Sc2AlN3 (space group I4/mmm), (110) surface, 6.6 Å film; r2SCANh; ionization potential 4.12 eV
ordered CsCl₀.₂Br₀.₈ (100) (space group I4/m), film 22.6 angstroms in thickness; PBEsol; ionization potential 5.46 eV
BaClPSn (space group R3m), two-dimensional (2D) nanosheet, layer count 1; LDA (remark: doubtful); ionization potential 5.06 eV
AsHg₃ISSe₃ (space group P6₃mc), two-dimensional (2D) nanosheet, layer count 1; HSE06@PBE (remark: doubtful); ionization potential 6.26 eV
rutile-type F₂Zn (110), film 6.7 angstroms in thickness; HSE06@PBE; ionization potential 10.45 eV
SSb₂Te₂ (space group R3m), two-dimensional (2D) nanosheet, layer count 1; PBE+D3(BJ) (remark: doubtful); ionization potential 5.72 eV
MgSiO3 (space group C2/m), (100) surface, 20.7 Å film; PBEsol; ionization potential 6.55 eV
SiGe (space group Pnma), (100) surface, 9.8 Å film, hydrogen-capped; PBE; ionization potential 4.45 eV
CuO₂Zn, (110)-oriented slab, ~8 Å thick ({110} of the parent tetragonal lattice); r²SCAN; ionization potential 4.69 eV
rutile-type O₂Si (100), film 10.5 angstroms in thickness; PBEsol; ionization potential 8.59 eV [experiment: O2Si (amorphous): ionisation energy 9.4 eV]
AgInSe2 (space group P4/nmm), (100) surface, 7.9 Å film; r²SCAN; ionization potential 4.84 eV
HgTe, (110)-oriented slab, thickness ≈ 12 Å; SCAN; ionization potential 4.88 eV